Q: What does DFT-r2SCAN give for RbKHf6Ti9C12O6 (P-6c2, #188)?
A: The ΔEf is -1.64 eV atom⁻¹.